First-principles data

## V3Pd4 (P6/mmm), neutral O interstitial, 28-atom cell
BEEF-vdW results
N(E) within ~0.4 eV of E_F: 0.841 states/eV per atom

## LaPt2Al3 (P6/mmm), neutral Pt vacancy, 36-atom cell
DFT (PBEsol) results
N(E) within ~0.4 eV of E_F: 0.517 states/eV per atom

## Mg2AuSn (P4/mmm), nickel-on-gold substitution (Ni_Au), 1 in 8
r2SCAN meta-GGA results
remark: doubtful
N(E) within ~0.4 eV of E_F: 0.310 states/eV per atom

## Sc4SbTe3 (Cmmm)
HSE12s results
N(E) within ~0.4 eV of E_F: 0.542 states/eV per atom

## SnBi2Sb (C2/m)
DFT-LDA results
N(E) within ~0.4 eV of E_F: 0.544 states/eV per atom

## SrPt4B (P6/mmm), neutral platinum vacancy defect (Vac_Pt) (6-fold site), 36-atom cell
r²SCAN+SOC results
N(E) within ~0.4 eV of E_F: 0.467 states/eV per atom

## La5GaAl2 (I4/mcm), Sn substituting for Al, 1 in 8
r2SCAN meta-GGA results
remark: doubtful: the cells may differ in a second way, such as a distortion that only some of them made, so their differences needn't come from the stated change
N(E) within ~0.4 eV of E_F: 0.920 states/eV per atom

## Ti2Co3Sn2 (R3m)
r²SCAN+rVV10 results
N(E) within ~0.4 eV of E_F: 0.409 states/eV per atom
spin polarisation in the vicinity of the Fermi level: 54.54 %
largest on-site spin moment: 1.190 μ_B

## BaFeNiP2 (Imm2), cesium-on-barium substitution (Cs_Ba), 1 in 6
DFT (PBEsol) results
N(E) within ~0.4 eV of E_F: 0.647 states/eV per atom
total spin magnetic moment of the cell: 0.000 μ_B
largest on-site spin moment: 1.033 μ_B

## Mg3ZrCu4 (R-3m)
DFT (PBEsol) results
N(E) within ~0.4 eV of E_F: 0.443 states/eV per atom

## Sc4Sn3 (I-43d)
TM results
remark: doubtful: the average over energy may be far from the value at the Fermi level itself, and can even change the other way
N(E) within ~0.4 eV of E_F: 0.654 states/eV per atom

## NiAs-type IrSn (P63/mmc), Zr substituting for Sn, 6.25% Zr
r²SCAN+SOC results
N(E) within ~0.4 eV of E_F: 0.473 states/eV per atom

## ZrPd2Si2 (I4/mmm), neutral silicon vacancy defect (Vac_Si), 25-atom cell
AM05 results
N(E) within ~0.4 eV of E_F: 0.550 states/eV per atom

## rhombohedral BaBiO3 (R-3), sodium-on-bismuth substitution (Na_Bi) (site 2 of 2), 1 in 8
DFT (PBEsol) results
N(E) within ~0.4 eV of E_F: 0.111 states/eV per atom

## Na2AgPbCl6 (R3), neutral silver-on-sodium antisite defect (Ag_Na) (site 2 of 2), 30-atom cell
r2SCAN meta-GGA results
N(E) within ~0.4 eV of E_F: 0.348 states/eV per atom

## LaAg3Zn2 (P6/mmm), neutral lanthanum vacancy defect (Vac_La), 36-atom cell
DFT (PBEsol) results
N(E) within ~0.4 eV of E_F: 0.541 states/eV per atom